Simulation summary

Within HSE, the point defect Hg_In (2-fold site) in In3Ir in P42/mnm, tetragonal (1-in-24 replacement) is found to have an average DOS within approximately ±0.4 eV of the Fermi level of 0.247 states/eV per atom.

Within r2SCAN-L, the point defect Re_Pd (site 2 of 2) in TiAl3-type Pd3Ta (doped with 16.7% rhenium) is found to have an average DOS within approximately ±0.4 eV of the Fermi level of 0.805 states/eV per atom.

Within HSE, the point defect Hf_Sc (site 2 of 3) in Sc5SeS5 in P-1, triclinic (1-in-15 replacement) is found to have an average DOS within approximately ±0.4 eV of the Fermi level of 0.290 states/eV per atom.

Within HSE, a neutral Ca-on-Zn antisite in Ca2Rh3Zn in R-3m (24-atom cell) is found to have an average DOS within approximately ±0.4 eV of the Fermi level of 0.401 states/eV per atom.

Within HLE17, Ga4InPt3Ca2 in P-4m2, tetragonal is found to have an average DOS within approximately ±0.4 eV of the Fermi level of 0.453 states/eV per atom.

A neutral Ge interstitial in Ca2PdCu4Ge3 in P-4m2 (30-atom cell) was studied in HSE, where its average DOS within approximately ±0.4 eV of the Fermi level equals 0.302 states/eV per atom.

Within r2SCAN+SOC, the neutral point defect V_C in Ge5Si2C in Cm, monoclinic (calculated in a cell of 32 atoms) is found to have an average DOS within approximately ±0.4 eV of the Fermi level of 0.149 states/eV per atom.

Within rev-vdW-DF2, Ir2SrB2 in Fddd, orthorhombic is found to have an average DOS within approximately ±0.4 eV of the Fermi level of 0.197 states/eV per atom.